Simulation summary

[r²SCAN+SOC] Ca5RhPd4 in P4/mmm, (110) surface, 9.9 Å film: work function = 3.06 eV
[r2SCAN meta-GGA] Ti3Nb2C5 in R-3m, C-site N (site 2 of 3), sublattice concentration 1/20: density of states within about 0.4 eV of the Fermi level = 0.289 states/eV per atom